Simulation summary

Compound & Symmetry & System & Theory & Remark & Result \\
\hline
In2SeS & R3m & - & PET-OMAD-S+D3(BJ) (machine-learned potential) & - & lowest zone-centre optic mode frequency (negative when imaginary) 54.60 cm^-1 \\
SnSSe & - & isolated sheet & r²SCAN & doubtful & CBM depth below vacuum 5.38 eV \\
Ge3Si2C3 & P3m1 & - & rev-vdW-DF2 & - & ΔH$_f$ 0.26 eV per atom \\
Y$_6$ScInN$_8$ & C2/m, monoclinic & - & SevenNet-l3i5 (machine-learned potential) & - & ΔH$_f$ -1.49 eV per atom \\